First-principles data

BaVOF<sub>5</sub> in Pbcm, #57 by r2SCAN -> Pugh's ratio B/G 3.38, longitudinal sound velocity 3.33 km/s, transverse sound velocity 1.53 km/s, average sound speed v<sub>avg</sub> 1.73 km/s, θ<sub>D</sub> 209 K, lower limit of lattice thermal conductivity 0.59 W m⁻¹ K⁻¹
ordered Zr<sub>1.5</sub>Ti<sub>0.5</sub>In in Cmmm, #65 by r2SCAN -> Bader partial charge averaged over Zr sites 0.55 e, Bader partial charge averaged over Ti sites 0.34 e, Bader partial charge averaged over In sites -0.99 e
Na<sub>2</sub>Nb<sub>2</sub>O<sub>5</sub>Cl<sub>2</sub> in I4/mmm, #139 by r2SCAN -> E above hull 44 meV/atom, crystal binding energy relative to isolated atoms 5.45 eV per atom, volumetric mass density 3.63 g/cm³
Ca<sub>2</sub>Cu<sub>2</sub>Zn<sub>3</sub> in C2/m, #12 by r2SCAN -> mean Ca Bader volume 15.0 Å^3, mean Cu Bader volume 19.9 Å^3, mean Zn Bader volume 20.7 Å^3